With optPBE-vdW, we obtain for LaNi9In2 [P4/mbm] a density of states within about 0.4 eV of the Fermi energy of 1.276 states/eV per atom, a spin polarization near the Fermi level of -11.40 % and a maximum site-projected spin moment of 0.148 μB.

With PBEsol, we obtain for WPO5 [C2/c] a density of states within about 0.4 eV of the Fermi energy of 0.410 states/eV per atom.

With OFR2, we obtain for intermetallic Ta5Nb [R-3m, rhombohedral] an average volume per atom of 18 Å³ per atom.

Calculations on O substituting for F (2-fold site) in In2AlF6 [C2/m] (8.33% O) with PBEsol (remark: doubtful: the average over energy may be far from the value at the Fermi level itself, and can even change the other way) yield a density of states within about 0.4 eV of the Fermi energy of 0.147 states/eV per atom.

Calculations on Bi substituting for Te (next to 3 Cd and 1 Mg) in MgCd3S3Te [Cm] (1 in 4) with PBEsol+D3 (remark: doubtful: it includes the strain energy of another functional's geometry) yield a substitutional energy of 1.7 eV.

Calculations on intermetallic Ca3Au2AgIn3 (10-10) [P-62m, hexagonal] (slab thickness = 20.5 Å) with HSE06 yield a calculated band gap of 0.0 eV.

With r²SCAN, we obtain for Hf2Pt [Fd-3m] a ΔH_f of -0.8 eV/atom.

Calculations on the point defect Ni_Al in rhombohedral perovskite LaAlO3 (12.5% Ni doping) with PBEsol yield a total spin moment per cell of 1 μB and a maximum site-projected spin moment of 0.768 μB.

Calculations on intermetallic Mg3TaPd4 (110) [P4/mmm, tetragonal] (slab thickness = 4.1 Å) with HSE06 (remark: doubtful) yield a density of states within about 0.2 eV of the Fermi energy of 0.539 states/eV per atom.

With LDA (VWN), we obtain for the point defect P_S (site 1 of 3) in MoReS3Te [Pm, monoclinic] (8.33% P doping) (remark: doubtful: the cells may differ in a second way, such as a distortion that only some of them made, so their differences needn't come from the stated change) a density of states within about 0.4 eV of the Fermi energy of 0.384 states/eV per atom.

With r²SCAN, we obtain for the (001) surface of SnGe2 [Cmcm] (6.9 Å film, hydrogen-capped) a work function Φ of 4.1 eV.

Calculations on the point defect Ba_Sr (14-fold site) in intermetallic Sr3Ag2 [R-3, rhombohedral] (11.1% Ba doping) with HSE06 yield a density of states within about 0.4 eV of the Fermi energy of 0.662 states/eV per atom.